gaseous AlH3, partial pressure 10 Pa in 100 Pa of N2
functional: unimolecular rate theory on ωB97M(2)//PBE0-D3(BJ)
remark: the same calculation in ωB97M-V missed its lab check on main-group rates
log10 of the total first-order rate constant for one-step unimolecular decomposition, in s⁻¹, at 100 °C: -28.4
log10 of the total first-order rate constant for one-step unimolecular decomposition, in s⁻¹, at 200 °C: -20.1
log10 of the total first-order rate constant for one-step unimolecular decomposition, in s⁻¹, at 300 °C: -14.7
log10 of the total first-order rate constant for one-step unimolecular decomposition, in s⁻¹, at 400 °C: -10.9

gas-phase reaction NH2CH2CH2NH2 → CH2CH2NH2 + NH2
functional: a collision-limit estimate on PBE0-D3(BJ) with Lindemann falloff
remark: not checked against measurements
log₁₀ k_ub (s⁻¹), upper bound at T = 300 °C and p(N2) = 100 Pa: -12.9

amorphous In-Zn mixed oxide with a molar In-to-Zn ratio of 5:1, O atom (bonded to 4 In; 3.70 Å from the defect) at interstitial H (charge -1; as a hydroxyl; nearest metals In at 2.7 Å, In at 2.8 Å, In at 2.8 Å, In at 2.8 Å and In at 2.9 Å)
functional: r2SCAN
remark: not checked against measurements; a learned potential made the glass; metals trap two of the electrons, and in HSE06 such forms are almost never as stable as charge +1; includes a lasting rearrangement of the glass; without the cell's charged background, about 0.2 eV higher per unit of positive charge; with the core hole its sign may differ
initial-state O 1s core-level binding energy shift relative to the O average in the defect-free film: -0.11 eV
initial-state contribution to the O 1s binding energy shift, referenced to the same atom with no defect present: -0.02 eV

polar orthorhombic (Pca21) Hf0.5Zr0.5O2 with Sr on 3.12% of the cation sites and compensating vacancies on 1.56% of the O sites, (001) film at -2% biaxial strain, one quasi-random Zr16Hf15SrO63 cell
functional: r2SCAN+rVV10
cell volume per cation: 32.87 Å^3
avg. polar displacement of anions vs. ideal fluorite lattice sites: 0.297 angstrom
σ_in-plane, mean (+ tensile, − compressive): -9.5 GPa